{"formula": "BeCu₃O₄", "sg": "#131", "xc": "r2SCANh", "total magnetic moment per atom [μ_B/atom]": 0.0}
{"formula": "AlTaMn₂", "sg": "#225", "xc": "DFT (PBEsol)", "K_0 [GPa]": 219}
{"formula": "TiGa3Si2", "sg": "Imm2", "xc": "r2SCAN meta-GGA", "total magnetic moment per atom [μ_B/atom]": 0.0}
{"formula": "FeSi-type RuSi", "sg": "P213", "xc": "r2SCAN meta-GGA", "mean atomic volume [Å³/atom]": 13}
{"formula": "AlPtMg", "sg": "#194", "xc": "r2SCAN meta-GGA", "ρ_calc [g/cc]": 8.57, "decomposition energy (negative if stable) [meV atom⁻¹]": 68, "E_coh per atom [eV per atom]": 4.51, "DOS(E_F) [per eV per atom]": 0.30}
{"formula": "ThIr3B2", "sg": "P6/mmm", "xc": "r2SCAN meta-GGA", "shear modulus of elasticity [GPa]": 137, "Young modulus [GPa]": 351}
{"formula": "Bi₂Cu₄O", "sg": "#1", "xc": "r2SCAN+rVV10", "total magnetic moment per atom [μ_B/atom]": 0.0}
{"formula": "Ni₂Gd₂O₅", "sg": "#2", "xc": "r2SCAN+U", "mean atomic volume [Å³/atom]": 13}
{"formula": "MnFeGa", "sg": "P63/mmc", "xc": "r2SCAN meta-GGA", "mean atomic volume [Å³/atom]": 13}
{"formula": "MnGeTeO₆", "sg": "#150", "xc": "HSE06+D3", "calculated electronic band gap [eV]": 2.1}
{"formula": "Pd₂CuRb₂S₄", "sg": "#69", "xc": "r2SCAN+rVV10", "mean atomic volume [Å³/atom]": 24}
{"formula": "CrMo₄TiZr₂N₃", "sg": "#123", "xc": "DFT (PBEsol)", "mean atomic volume [Å³/atom]": 13}
{"formula": "SnZrO₃", "sg": "#14", "xc": "r2SCAN+rVV10", "formation energy [eV per atom]": -2.8}
{"formula": "Fe₄S₃", "sg": "#173", "xc": "r2SCAN+rVV10", "total magnetic moment per atom [μ_B/atom]": 0.0}
{"formula": "WMn₂O₅", "sg": "#9", "xc": "r2SCAN+U", "formation energy [eV per atom]": -2.1}
{"formula": "Ag₂S", "sg": "#1", "case": "non-spin-polarized", "xc": "r2SCAN+rVV10", "ρ_calc [g/cc]": 6.66, "E_coh per atom [eV per atom]": 3.21, "experiment": "Ag2S (P21/c): cohesive energy 3.03 eV per atom (heats of formation); Ag2S (acanthite, P21/c): density 7.2 g/cm³"}
{"formula": "FeLi₂P₄O₁₂", "sg": "#5", "xc": "HSE06 hybrid DFT", "formation energy [eV per atom]": -2.3}
{"formula": "Ta₂RuO₇", "sg": "#1", "xc": "r2SCAN+rVV10", "formation energy [eV per atom]": -2.5}
{"formula": "GaAuTi₂", "sg": "#131", "xc": "r2SCAN meta-GGA", "formation energy [eV per atom]": -0.4}
{"formula": "Ni5CuSbSe2", "sg": "I-4m2", "xc": "r2SCAN meta-GGA", "ρ_calc [g/cc]": 7.96, "decomposition energy (negative if stable) [meV atom⁻¹]": 78, "E_coh per atom [eV per atom]": 4.01, "DOS(E_F) [per eV per atom]": 0.63}
{"formula": "CoBiYS₅", "sg": "#2", "case": "non-spin-polarized", "xc": "r2SCAN+rVV10", "ρ_calc [g/cc]": 5.16, "E_coh per atom [eV per atom]": 4.42, "DOS(E_F) [per eV per atom]": 0.205}
{"formula": "Mo₂CaO₄", "sg": "#119", "xc": "HSE06 hybrid DFT", "calculated minimum vertical gap between the valence and conduction bands [eV]": 2.27, "ρ_calc [g/cc]": 5.83, "decomposition energy (negative if stable) [meV atom⁻¹]": 131}
{"formula": "AgGeF₃", "sg": "#160", "xc": "r2SCAN meta-GGA", "mean atomic volume [Å³/atom]": 17}
{"formula": "Au₃V", "sg": "#123", "xc": "r2SCAN+rVV10", "mean atomic volume [Å³/atom]": 17}